cubic gallium mononitride (110), 8.0 Å thick layer by WC → calculated minimum direct band gap 1.564 eV [experimental value: bulk GaN (cubic, F-43m): band gap 3.23 eV (300 K)]